{"formula": "MgZn2-type Ru2Zr", "case": "r2SCAN structure", "xc": "LAK + Boltzmann transport with a constant relaxation time", "remark": "the same calculation in r2SCAN missed its lab check on Hall coefficients for a constant mean free path; the mean Hall coefficient's sign depends on the scattering that is assumed", "ordinary weak-field Hall coefficient at 295 K (negative if electron-like) (field along a) [×10⁻¹⁰ m³/C]": -0.102, "ordinary weak-field Hall coefficient at 295 K (negative if electron-like) (field along c) [×10⁻¹⁰ m³/C]": -2.64, "ordinary weak-field Hall coefficient at 295 K (negative if electron-like) (averaged over directions) [×10⁻¹⁰ m³/C]": -0.948}
{"formula": "gas-phase reaction ZnCl(OSiH3) → Zn(OSiH3) + Cl", "xc": "ωB97M-V//PBE0-D3(BJ)", "bond dissociation enthalpy at 298 K [kJ/mol]": 437.0, "Gibbs energy of reaction at 298 K and 1 bar [kJ/mol]": 397, "Gibbs energy of reaction at 500 K and 1 bar [kJ/mol]": 370, "Gibbs energy of reaction at 700 K and 1 bar [kJ/mol]": 342}
{"formula": "reaction RuCp2* + H* → Ru(Cp)* + CpH* on Ru/Si-terminated CsCl-type RuSi(110)", "xc": "r2SCAN+rVV10//rev-vdW-DF2", "remark": "this method puts whole depositions too far uphill", "reaction energy (each species adsorbed separately) [eV]": -1.22}
{"formula": "splitting of chemisorbed SiClF into adsorbed SiCl and a fluorine adatom on Si-terminated NbSi2(10-12)", "xc": "optB88-vdW//rev-vdW-DF2", "remark": "not checked against measurements", "reaction energy (each species adsorbed separately) [eV]": -0.30}
{"formula": "Zr(NEt2)4 adsorbed on bare Cu(111)", "case": "coverage 0.67 per nm², intact", "xc": "r2SCAN+rVV10", "shortest bond from adsorbate H to surface Cu [Å]": 2.03, "largest change in Zr-N bond length on adsorption [Å]": 0.029, "largest change in C-H bond length on adsorption [Å]": 0.028, "largest change in C-N bond length on adsorption [Å]": -0.020}
{"formula": "the gas-phase reaction VO(OMe)3 → VO(OMe)2 + OMe", "xc": "a collision-limit estimate on CCSD(T)//PBE0-D3(BJ)", "remark": "not checked against measurements", "log10 of an upper bound on the high-pressure rate constant in s⁻¹ (200 °C)": -21.2, "log10 of an upper bound on the high-pressure rate constant in s⁻¹ (300 °C)": -14.1, "log10 of an upper bound on the high-pressure rate constant in s⁻¹ (400 °C)": -9.1}
{"formula": "the bcc Mo(110) / 3.6 N atoms per nm² / bcc Mo(110) junction", "case": "listed from the bottom up, close-packed rows parallel", "xc": "PBEsol", "remark": "the same calculation in r2SCAN missed its lab check; an idealized interface", "work of separation (at the weakest cut) [J/m²]": 5.15}
{"formula": "pair of neutral Se and W atoms in vacuum", "case": "lowest electronic state found, relative to the separate atoms", "xc": "scalar-relativistic MP2", "remark": "not checked against measurements", "interaction energy (0.6 Å apart) [eV]": 1549.8, "interaction energy (0.7 Å apart) [eV]": 855.2, "interaction energy (0.8 Å apart) [eV]": 503.0, "interaction energy (0.9 Å apart) [eV]": 308.0}